Q: What does DFT-HSE06 give for P on C's site next to vanadium (V, which isn't a vacancy) on Si's site in 4H-SiC (P63mc) (4H polytype, charge 0, spin 1, on the quasi-cubic site of C and the quasi-cubic site of Si, about C3v symmetry, nucleus: C with 4 Si at 1.87 to 1.89 Å, 4.03 Å from the atom with the most spin, mean of 6 alike)?
A: The isotropic ¹³C hyperfine coupling a is 3.21 MHz, the axial ¹³C hyperfine coupling b (A∥ = a + 2b) is 0.49 MHz, the net spin on the atom (in its Voronoi cell) is 0.006 electrons, the net s spin on the atom (in its PAW sphere) is 0.001 electrons and the net p spin on the atom (in its PAW sphere) is 0.003 electrons.

Task: estimate the DD-PBE0 on HSE06 geometries result for the Na_C defect in cubic diamond (C) (charge -1, spin 1, about C2v symmetry, nucleus: C with 3 C at 1.47 Å and 1 Na at 1.93 Å, 3.09 Å from the atom with the most spin, mean of 2 alike).
Answer: isotropic ¹³C hyperfine coupling a 11.9 MHz, axial ¹³C hyperfine coupling b (A∥ = a + 2b) 8.14 MHz and net spin on the atom (in its Voronoi cell) 0.131 electrons

Task: estimate the DD-PBE0 on HSE06 geometries result for C on O's site next to Nb on Hf's site in monoclinic HfO2 (P21/c) (charge 0, spin 1/2, on the O site with 4 Hf at a mean 2.20 Å, about C1 symmetry, nucleus: C with 1 Nb at 2.00 Å and 3 Hf at 2.26 to 2.37 Å, part of the defect and with the most spin) (remark: this charge is never the stable one).
Answer: isotropic ¹³C hyperfine coupling a 30.4 MHz, axial ¹³C hyperfine coupling b (A∥ = a + 2b) 56.7 MHz and net spin on the atom (in its Voronoi cell) 0.690 electrons

Task: estimate the PBEsol on HSE06 geometries result for the (F_O + C_Al) complex in alpha-Al2O3 (charge +1, spin 1/2, about C1 symmetry, nucleus: C with 3 O at 1.39 to 1.40 Å, part of the defect and with the most spin).
Answer: isotropic ¹³C hyperfine coupling a 333 MHz, axial ¹³C hyperfine coupling b (A∥ = a + 2b) 73.7 MHz and net spin on the atom (in its Voronoi cell) 0.628 electrons

Task: estimate the PBEsol on HSE06 geometries result for C on O's site next to Si on Ga's site in beta-Ga2O3 (C2/m) (charge 0, spin 1/2, on the Ga site with 4 O at a mean 1.84 Å and the O site with 3 Ga at a mean 1.87 Å, about C1 symmetry, nucleus: C with 1 Si at 1.77 Å and 2 Ga at 1.89 to 1.94 Å, part of the defect and with the most spin).
Answer: isotropic ¹³C hyperfine coupling a 65.7 MHz, axial ¹³C hyperfine coupling b (A∥ = a + 2b) 65.3 MHz and net spin on the atom (in its Voronoi cell) 0.748 electrons